Task: estimate the harmonic transition-state theory on r2SCAN+rVV10//rev-vdW-DF2 result for the reaction Ru(dmpd)2* + H* → Ru(dmpd)* + Hdmpd* on Ru(0001) precovered with 10.1 H per nm² (1.59 nm² cell, Hdmpd: 2,4-dimethyl-1,3-pentadiene, dmpd: 2,4-dimethylpentadienyl) (remark: the same calculation in rev-vdW-DF2 missed its lab check on clean surfaces' barriers; the search may have missed a lower arrangement of the layer; the path may rise further; the barrier may be too low, as DFT didn't follow the whole path; a lower path may have been missed; only an estimate, as no saddle converged; may be too fast, as any rise to the separated fragments isn't counted).
Answer: log10 of the site-normalized forward rate constant in s⁻¹ at unit coverages, 200 °C -1.4, log10 of the site-normalized forward rate constant in s⁻¹ at unit coverages, 300 °C 1.3 and log10 of the site-normalized forward rate constant in s⁻¹ at unit coverages, 400 °C 3.2